Task: estimate the hybrid DFT (HSE06) result for rhombohedral KCoTe2 (R3m, rhombohedral).
Answer: energy of formation -0.5 eV/atom

Task: estimate the hybrid DFT (HSE06) result for triclinic K2Sn2Se5O (P1, triclinic).
Answer: calculated smallest direct gap 2.362 eV

Q: What does DFT (r2SCAN) give for Rb2TeSOF4 (Cm)?
A: The static permittivity is 7.

Q: What does SevenNet-0 (machine-learned potential) give for Ta2AsP (Imm2)?
A: The energy of formation is -0.7 eV/atom.

Task: estimate the MS-PBEl result for monoclinic Ca2HfZrN4 (P2/m, monoclinic).
Answer: volume 13 Å³/atom

Q: What does DFT-PBEsol give for monoclinic Ta5Rh (C2/m, monoclinic)?
A: The lowest optical phonon at the zone centre (negative if imaginary) is 113.8 cm⁻¹.

Q: What does DFT (r2SCAN) give for 1T-TaS2 (+3.6% uniaxial strain along [11-20])?
A: The density of states within about 0.2 eV of the Fermi level is 0.534 states/eV per atom and the mean Fermi velocity is 5.176 10⁵ m/s.

Q: What does MACE-MPA-0 (machine-learned potential) give for Sc3AlO (Cmmm)?
A: The shear modulus (Hill average) is 54.97 GPa, the Young's modulus (Hill average) is 135.5 GPa, the Poisson's ratio (Hill average) is 0.233, the longitudinal speed of sound in a polycrystal is 6.766 km/s, the transverse speed of sound in a polycrystal is 3.993 km/s and the elastic Debye temperature is 510.9 K.

Task: estimate the DFT-PBEsol result for rhombohedral CdCo3O4 (R3m, rhombohedral) (remark: not the ground state).
Answer: energy of formation -0.7 eV/atom

Task: estimate the vdW-DF2 result for rhombohedral ThOHI (R-3m, rhombohedral).
Answer: lowest optical phonon at the zone centre (negative if imaginary) 43.89 cm⁻¹

Task: estimate the AM05 result for trigonal ordered In0.25Al0.75Sb (P3m1, trigonal).
Answer: volume 31 Å³/atom

Task: estimate the PET-MAD-S 1.6+D3(BJ) (machine-learned potential) result for trigonal Te4AsP3Cl4 (P3m1, trigonal) (remark: doubtful: it relaxed to a cell whose proportions differ from the given one's by over 8%).
Answer: highest zone-centre vibration of the computed cell 333.2 cm⁻¹ and energy of mixing from TeAsCl and TePCl in the P3m1 structure -9.450 meV/atom

Task: estimate the DFT (LDA) result for hexagonal ScHfSnN (P-6m2, hexagonal).
Answer: density of states within about 0.2 eV of the Fermi level 0.354 states/eV per atom

Q: What does DD-r²SCANH give for trigonal Ga5AlP6 (P3m1, trigonal)?
A: The calculated band gap is 2.3 eV.

Task: estimate the DFT-PBEsol result for ZnIn2Te4 (I-4) (on the lattice of CdIn2Te4).
Answer: mean distance to the nearest neighbour 2.718 Å and mean distance from the Zn site to its 4 nearest neighbours 2.674 Å

Task: estimate the hybrid DFT (HSE06) result for rhombohedral LiK2BiCl6 (R3, rhombohedral).
Answer: volume 28 Å³/atom

Task: estimate the HISS result for cubic HgNi (Pm-3m, cubic) (-0.75% biaxial strain in the (001) plane) (remark: without LO-TO splitting).
Answer: top optical phonon 187 cm-1

Task: estimate the DFT (r2SCAN) result for monoclinic Sc3Al3N2O6 (C2/m, monoclinic).
Answer: mean electron mass 0.87 m_e

Task: estimate the SevenNet-0+D3(BJ) (machine-learned potential) result for trigonal In2GaAsSb2 (P3m1, trigonal).
Answer: energy of formation -0.1 eV/atom

Task: estimate the r²SCAN+D3(BJ)-ATM result for rhombohedral MgCdZnMoO6 (R3, rhombohedral).
Answer: hole mass (harmonic mean over directions) 2.050 m_e

Task: estimate the N12 result for orthorhombic Pb5Si3 (Amm2, orthorhombic).
Answer: volume 32 Å³/atom

Task: estimate the hybrid DFT (HSE06) result for Hf2InN (P63/mmc).
Answer: lowest optical phonon at the zone centre (negative if imaginary) 51.29 cm⁻¹

Task: estimate the DFT (r2SCAN) result for rhombohedral HgGa4P4Se (R3m, rhombohedral).
Answer: energy of formation -0.4 eV/atom

Task: estimate the DFT-PBEsol result for orthorhombic NbVN2 (Pmm2, orthorhombic) (1 + 1 superlattice).
Answer: energy of formation -1.3 eV/atom